Simulation summary

LDA gives Te-site Cl ($\mathrm{Cl_{Te}}$) in ZrNbSe$_2$Te$_2$ (P2/m) (1 of 8 replaced) (remark: doubtful: it includes the strain energy of another functional's geometry) a substitutional energy of -1.71 eV.
PBEsol predicts that Cr-site Mo ($\mathrm{Mo_{Cr}}$) (next to 8 Al and 6 Cr) in Cr-Al compound CrAl (Pnma) (1 of 16 replaced) has a total spin moment per cell of 0.024 Bohr magnetons.
r2SCAN+SOC gives the (001) facet of platinum silver oxide (PtAgO$_2$) (P2/m) (8.4 Å slab) a work function of 5.68 eV.
BEEF-vdW predicts that Br substituting for Te (5-fold site) in La4Te7 (Cmm2) (1 in 21) (remark: doubtful: it includes the strain energy of another functional's geometry) has a substitutional energy of -0.56 eV.
PBEsol predicts that YRuRh2C (P4/mmm) (remark: doubtful: the average over energy may be far from the value at the Fermi level itself, and can even change the other way) has a density of states within about 0.4 eV of the Fermi energy of 0.535 states/eV per atom.
LDA gives the neutral Mn vacancy ($\mathrm{Vac_{Mn}}$) (next to 2 Al, 6 Mn and 6 V) in V-Mn-Al compound V$_5$Mn$_6$Al (Immm) (relative to the pure elements, supercell of 24 atoms) (remark: doubtful: it includes the strain energy of another functional's geometry) a formation energy E$_f$ of 2.83 eV.
r²SCAN predicts that the (010) surface of Ta2SnO6 (C2/m) (7.7 Å film) has a γ$_{surf}$ of 0.61 J m⁻².
LDA predicts that the neutral Se vacancy ($\mathrm{V_{Se}}$) (site 3 of 5) in Cd$_5$HgSe$_5$Te (Cm) (relative to the pure elements, supercell of 36 atoms) (remark: doubtful: it includes the strain energy of another functional's geometry) has a formation energy E$_f$ of 2.37 eV.
HSE06 gives the (10$\bar{1}$0) facet of La-Au-Ag-Ga compound La$_4$AuAg$_2$Ga (R$\bar{3}$m) (4.6 Å slab) a work function of 2.79 eV.
HSE06 gives the (11-20) surface of NbAu2 (P6/mmm) (4.6 Å film) a computed E$_g$ of 0.00 eV.
LDA predicts that the (110) facet of Rh-Ni-Sn compound Rh$_2$NiSn (Fm$\bar{3}$m) (8.6 Å slab) has a total magnetic moment per atom of 0.25 μB/atom.
HSE06 gives Th-site Ce ($\mathrm{Ce_{Th}}$) in rubidium calcium thorium selenide (Rb$_2$CaThSe$_4$) (P2/m) (1 of 4 replaced) a substitutional energy of 0.46 eV.
r²SCAN gives In-site Cd ($\mathrm{Cd_{In}}$) (site 1 of 2) in indium gallium aluminum antimonide (In$_4$GaAl$_3$Sb$_8$) (R3m) (1 of 8 replaced) a substitutional energy of 0.63 eV.
r²SCAN predicts that a neutral Li interstitial ($\mathrm{Li_{i}}$) in lithium silver bismuth chloride (Li$_2$AgBiCl$_6$) (R3) (30 atoms per supercell) has a displacement d$_{max}$ of the most displaced host atom of 0.913 Å.
PBEsol+SOC predicts that cerium aluminum germanide (CeAl$_2$Ge$_2$) (P$\bar{3}$m1) has a density of states within about 0.4 eV of the Fermi energy of 1.629 states/eV per atom, a maximum local spin moment of 0.652 Bohr magnetons and a largest orbital moment magnitude on any atom of 0.492 Bohr magnetons.
PBEsol predicts that Ba-site La ($\mathrm{La_{Ba}}$) in Ba-Ir-Pt compound Ba$_6$IrPt$_2$ (R$\bar{3}$) (1 of 24 replaced) has a substitutional energy of -0.44 eV.
HSE06 gives the (010) surface of Hg2Zn2S3Se (Cm) (10.0 Å film) a mean nearest-neighbor separation of 2.378 Å, a film thickness (nucleus to nucleus) of 8.555 Å and a smallest interatomic separation of 2.260 Å.
PBEsol predicts that Sc-site La ($\mathrm{La_{Sc}}$) in Sc-Ir-Co-Ga compound ScIrCoGa (F$\bar{4}$3m) (1 of 8 replaced) has a density of states within about 0.4 eV of the Fermi energy of 0.400 states/eV per atom.
PBEsol gives the Lu-Ir-Al compound LuIrAl (P$\bar{6}$2m) a computed E$_g$ of 0.00 eV.
PBEsol gives the neutral Te vacancy ($\mathrm{V_{Te}}$) (site 2 of 2) in Cd$_7$HgS$_6$Te$_2$ (P3m1) (48 atoms per supercell) a computed E$_{gap}$ (HOMO-LUMO) of 0.000 eV.
HSE03 predicts that Pd-site Fe ($\mathrm{Fe_{Pd}}$) in a sheet of PdGeS$_3$ (1 of 4 replaced) (remark: doubtful) has an electron affinity (EA) of 4.56 eV.
r²SCAN gives the (010) facet of rubidium gold oxide (Rb$_4$Au$_2$O) (C2/m) (4.3 Å slab) an electron affinity (EA) of 0.78 eV.
HSE06 gives palladium mercury selenide (Pd$_5$HgSe) (P4/mmm) a density of states within about 0.4 eV of the Fermi energy of 0.245 states/eV per atom.
PBEsol gives palladium platinum germanide (PdPtGe) (I$\bar{4}$m2) a θ$_D$ from elastic constants of 249.1 K.